Calculated properties

Q: What does r2SCAN+rVV10//rev-vdW-DF2 give for the reaction SiH3Cl* → SiH2Cl* + H* on Si-terminated IrSi(011) (axes b < a < c) precovered with 10.2 F per nm² (1.57 nm² cell) (remark: the same calculation in rev-vdW-DF2 missed its lab check on clean surfaces' barriers; the layer has a lower arrangement that the search missed; the saddle has no imaginary mode on a rigid slab; the surface itself rearranges; counts from the reactant's rearranged layer; the top may be too high, as its layer is in a higher form than the reactant's; the search may have missed a lower arrangement of the layer; may include a further rebuilding of the surface; any barrier to entering the layer is left out; DFT didn't follow the whole path)?
A: The TS energy vs. gas-phase reactant is -0.47 eV.

Q: What does HSE06 give for the Sn(Hf)–S(O) center in monoclinic hafnia (P21/c, #14) (charge -1, spin 1/2, on the O site with 3 Hf at a mean 2.08 Å, about C1 symmetry, nucleus: Hf with 7 O at 2.06 to 2.20 Å, 3.88 Å from the atom with the most spin) (remark: this charge is never the stable one; the isotropic part lacks core polarization)?
A: The ¹⁷⁷Hf Fermi contact hyperfine interaction is 11.7 MHz and the ¹⁷⁷Hf anisotropic hyperfine parameter b (A∥ = a + 2b) is 0.98 MHz.

Q: What does r2SCAN ΔSCF on r2SCAN+rVV10 geometries give for a C atom (in C8H13Pt; bonded to 3 C and Pt) of reacted Pt(MeCp)Me3 (split into C8H13Pt (on Ge) and CH3 (on Ge)) on pristine p(2×2)-reconstructed Ge(100) with buckled dimers (coverage 0.78 per nm²) (remark: not checked against measurements; other products may be lower)?
A: The core-level C 1s binding-energy shift (relative to C bonded to 3 C and Pt in gaseous Pt(MeCp)Me3) is -0.71 eV, the initial-state part of the C 1s shift (relative to C bonded to 3 C and Pt in gaseous Pt(MeCp)Me3) is 0.89 eV and the final-state (screening) part of the C 1s shift (relative to C bonded to 3 C and Pt in gaseous Pt(MeCp)Me3) is -1.60 eV.

Q: What does PBEsol + Landauer transport give for F at the Σ3 (112)[1-10] symmetric tilt grain boundary in fcc Al (substituting for Al, 2.56 solute atoms per nm²) (remark: the same calculation in r2SCAN missed its lab check on pure metals' clean boundaries; may not be converged)?
A: The solute-induced increase in specific grain boundary resistance is 0.159 fΩ m², the resistance–area product (RA) is 0.455 fΩ m², the ⟨R⟩, average electron reflection probability is 40.5 % and the Landauer conductance per unit cross-sectional area is 0.8894 ×10¹⁵ S/m².